Computed values

## He–V pair (neutral atoms, isolated), lowest electronic state found, head-on collision, by centre-of-mass energy
scalar-relativistic CCSD(T) results
remark: not checked against measurements
internuclear separation at closest approach for E = 1000 eV: 0.2132 angstrom
internuclear separation at closest approach for E = 3000 eV: 0.1108 angstrom

## layered hexagonal (held flat) GaN with Mg on 4.17% of the cation sites and Si on 4.17% of the cation sites, stress-free, one quasi-random Ga44Mg2Si2N48 cell
HSE06 on r²SCAN+rVV10 geometries results
remark: not checked against measurements
energy referenced to the wurtzite polymorph: 476.5 meV per formula unit

## bilayer of α-In2Se3-type Ga2Se3 (fourfold side down) in AbBcA AbBcA stacking, sites lettered from the bottom, anions in capitals
r²SCAN+rVV10 results
remark: not checked against measurements
energy relative to AbBcA BcCaB stacking: 77.58 meV per unit cell
interlayer spacing d (between the facing atomic planes): 3.954 angstrom
electrostatic potential step Δφ across the slab (vacuum above minus below): -2515.4 mV

## gas-phase conversion of WOCl4 to WO(OOH)Cl3 via protonolysis by H2O2 with release of HCl
ωB97M-V//ωB97X-D3(BJ) results
Eckart tunneling coefficient of the highest-lying transition state at 100 °C: 1.5
Eckart tunneling coefficient of the highest-lying transition state at 200 °C: 1.3
Eckart tunneling coefficient of the highest-lying transition state at 300 °C: 1.2
Eckart tunneling coefficient of the highest-lying transition state at 400 °C: 1.1

## bimolecular oxidative-addition reaction between Pt(CH3)2(g) and HCl(g) producing PtH(CH3)2Cl(g)
PBE0-D3(BJ)//ωB97X-D3(BJ) results
remark: the same calculation in ωB97M-V missed its lab check on transition metals' reaction enthalpies
reaction enthalpy ΔH_r (298 K): -96.8 kJ mol⁻¹

## I atom transfer from adsorbed SiBr2I to the Si-terminated TaSi2(10-12) surface, leaving SiBr2*
harmonic transition-state theory on RPBE//rev-vdW-DF2 results
log₁₀ of the forward rate constant k_f (s⁻¹) at 200 °C: 11.4
log₁₀ of the forward rate constant k_f (s⁻¹) at 300 °C: 11.6
log₁₀ of the forward rate constant k_f (s⁻¹) at 400 °C: 11.8

## Co–Te pair (neutral atoms, isolated), lowest electronic state found, classical scattering by the repulsive part of the potential, by centre-of-mass energy
scalar-relativistic ωB97M-V results
remark: not checked against measurements
momentum-transfer cross section at 100 eV: 4.39 Å²
momentum-transfer cross section at 300 eV: 2.80 Å²
momentum-transfer cross section at 1000 eV: 1.51 Å²
momentum-transfer cross section at 3000 eV: 0.801 Å²

## the gas-phase reaction WCl5(NiPr2) → WCl5 + NiPr2
a collision-limit estimate on ωB97M-V//PBE0-D3(BJ) results
remark: not checked against measurements; unsure, as CCSD(T) disagrees; spin-orbit coupling is treated only roughly
log10 of the upper-bound first-order rate constant (s⁻¹) in the high-pressure limit at 200 °C: 3.9
log10 of the upper-bound first-order rate constant (s⁻¹) in the high-pressure limit at 300 °C: 6.8
log10 of the upper-bound first-order rate constant (s⁻¹) in the high-pressure limit at 400 °C: 8.8

## zinc-blende Si0.5Ge0.5 [F-43m, No. 216], He hopping between interstitial positions, an ordered alloy, path: the lowest for long-range travel, charge 0
r2SCAN results
remark: not checked against measurements
activation energy for migration: 0.72 eV

## precursor complex for gas-phase formation of Mo(NH2)(OH)Cl4 by addition of MoOCl4 and NH3, singlet
PW6B95-D3(BJ)//ωB97X-D3(BJ) results
remark: not checked against measurements
relative enthalpy ΔH at 298 K (isolated reactants taken as zero): -57.1 kJ mol⁻¹

## gas-phase ion-pair formation e⁻ + Sr(allyl) → Sr⁺ + allyl⁻ + e⁻
CCSD(T)//ωB97X-D3(BJ) results
remark: not checked against measurements
0 K thermochemical threshold energy: 6.71 eV

## regular silicon-silicon bond near the interface of SiO2 with (001) silicon (structural model 3), 1.5 Å into the Si from interface 1, at a site bonded to 1 O + 3 Si
HSE06 results
remark: one site in one model; one charge is only metastable; this method missed its lab check; includes rebonding
mass-weighted distortion ΔQ (+2/0): 8.7 amu^½ Å

## amorphous oxide of Ga and Zn in the atomic ratio 2:1, O atom (bonded to 2 Ga and 1 Zn at 1.85 to 1.94 Å), defect-free, quenched sample 1
LAK on r²SCAN geometries results
remark: such values missed their lab check; a learned potential made the glass
C_Q(¹⁷O): 5.31 MHz

## cyclopentadienyl (Cp) adlayer on Co/Si-terminated CoSi(100), 1.17 nm² cell
optB88-vdW//rev-vdW-DF2 results
remark: not checked against measurements
mean energy of formation per adsorbate from CH4(g) and H2(g) at 0.9 per nm²: 4.78 eV
mean energy of formation per adsorbate from CH4(g) and H2(g) at 1.7 per nm²: 4.79 eV
mean energy of formation per adsorbate from CH4(g) and H2(g) at 2.6 per nm²: 4.90 eV
mean energy of formation per adsorbate from CH4(g) and H2(g) at 3.4 per nm²: 5.06 eV
mean energy of formation per adsorbate from CH4(g) and H2(g) at 4.3 per nm²: 5.37 eV
mean energy of formation per adsorbate from CH4(g) and H2(g) at 5.1 per nm²: 5.77 eV

## gas-phase reaction CH3CH2SH + cyclo[OSiH2OSiH2OSiH2] → CH3CH2SSiH2OSiH2OSiH2OH, second reactant: a molecular model of a siloxane ring of three Si; surface modeled: silica
transition-state theory with Eckart tunneling on ωB97M-V//ωB97X-D3(BJ) results
remark: not checked against measurements
log10 of the high-pressure-limit rate constant (cm³ molecule⁻¹ s⁻¹) at 100 °C: -33.8
log10 of the high-pressure-limit rate constant (cm³ molecule⁻¹ s⁻¹) at 200 °C: -29.8
log10 of the high-pressure-limit rate constant (cm³ molecule⁻¹ s⁻¹) at 300 °C: -27.2
log10 of the high-pressure-limit rate constant (cm³ molecule⁻¹ s⁻¹) at 400 °C: -25.3

## gaseous IrO2H2⁻, triplet, anion of: dihydridodioxoiridium
ωB97X-D3(BJ) results
remark: a ground state's spin is unsure
iridium–oxygen distance (centre to ligand): 1.791 angstrom
iridium–hydrogen distance (centre to ligand): 1.579 angstrom
∠H–Ir–H: 85 °
minimum bond angle θ(H–Ir–O): 89 °
maximum H-Ir-O angle: 123 °
∠O–Ir–O: 138 °

## rutile polymorph of TiO2, (100) film strained 50% of the way to the lattice of SnO2, space group Pnn2, the ideal rutile cell's axes
PBEsol results
remark: not checked against measurements; the cell is polar, so this may be a frozen ferroelectric's response; undoped rutile TiO2 comes out much too soft
ionic contribution to the polarization based on formal charges: 38.3 μC cm⁻²

## amorphous SiO2 bearing 4.1 Si-CH3 per nm², with adsorbed PH3, coverage 0.69 per nm², intact
r²SCAN+rVV10 results
remark: one small patch, and a learned potential made the glass
Q_Bader(adsorbate), net: 0.02 e
ΔE_vac on adsorption: 0.01 eV

## a single Ir adatom at an A step (with a square microfacet) of Rh(111)
transition-state theory on PBEsol results
remark: the same calculation in r2SCAN+rVV10 missed its lab check on barriers; the adatom is metastable, as it's lower once it enters or rearranges the surface
hopping rate per path for step descent at 25 °C: 0.15 s⁻¹
hopping rate per path for step descent at 100 °C: 66 s⁻¹
hopping rate per path for step descent at 250 °C: 66000 s⁻¹
hopping rate per path for step descent at 400 °C: 3e+06 s⁻¹

## SiGe (space group F-43m) doped with Sn to 1.5×10²¹ cm⁻³ (6.25% substitution of Ge), ordered alloy, periodic array of neutral dopants, at the undoped r2SCAN lattice, no spin-orbit coupling
r2SCAN results
remark: not checked against measurements
doping-induced valence band edge shift (aligned at the host cores): 0.047 eV
spectral weight retained by the valence band edge: 98 %
atom-projected weight of Sn at the valence band edge E_V: 5.8 %
CBM shift upon doping, with host-core alignment: 0.006 eV
unfolded spectral weight of the conduction band minimum: 99 %
Sn contribution to the conduction band minimum: 3.9 %

## clean Ge(001)-(2×1), reaction PH3(g) → PH2* + H* (dissociative adsorption; PH2 goes to the Ga atom and H to the Ge atom) at the two atoms of one dimer (bare Ge and bare Ga), 2.56 nm² cell
transition-state theory on r²SCAN+rVV10 results
remark: this method missed its lab check on barriers; the adsorbed state is at another site
log10 of the surface reaction rate constant in s⁻¹, starting from the adsorbed state, at 300 °C: 2.5
log10 of the surface reaction rate constant in s⁻¹, starting from the adsorbed state, at 400 °C: 4.0
log10 of the surface reaction rate constant in s⁻¹, starting from the adsorbed state, at 500 °C: 5.1

## HCN/W(110)
rev-vdW-DF2 results
shortest adsorbate-to-substrate C–W bond distance: 2.20 angstrom
shortest adsorbate-to-substrate N–W bond distance: 2.01 angstrom
internal C-H bond length of the adsorbate: 1.10 angstrom
internal C-N bond length of the adsorbate: 1.39 angstrom

## 2H-MoSe2 [P63/mmc], In on Mo's site
DD-RSH-CAM results
remark: this method missed its lab check
acceptor ionization energy (1−/0): 0.51 eV
charge-state transition level (1−/0) under the CBM: 0.87 eV
charge-state transition level (2−/1−) referenced to the VBM: 1.07 eV
charge-state transition level (2−/1−) under the CBM: 0.31 eV

## β-gallia, substitutional C impurity at the O site, charge +3, spin 1/2, on the O site with 3 Ga at a mean 1.91 Å, about C1 symmetry, nucleus: Ga with 4 O at 1.79 to 1.94 Å, 2.67 Å from the atom with the most spin
PBEsol on HSE06 geometries results
remark: this charge is never the stable one
C_Q(⁶⁹Ga): 35.9 MHz
atomic spin population (Voronoi partitioning): 0.009 electrons